| crystal | space group | case | functional | lattice thermal conductivity (κ_l) along [100] [W/(m·K)] | κ_ph ∥ b [W/(m·K)] | c-axis phonon thermal conductivity k_ph [W/(m·K)] |
|---|---|---|---|---|---|---|
| PbCuAsO4 | P-1 | at 300 K | r²SCAN | 2.0 | 1.5 | 1.8 |